First-principles data

Task: estimate the r2SCAN+rVV10 result for Ti5Rh3 (space group P4/mmm).
Answer: density of electronic states g(E) within roughly 0.2 eV on either side of the Fermi level 0.695 states/eV per atom